Computed values

Task: estimate the r2SCAN result for K2HgIn6 (P-3m1).
Answer: volume 29.2 Å³/atom

Task: estimate the r2SCAN result for VSi (#63).
Answer: volume 13.0 Å³/atom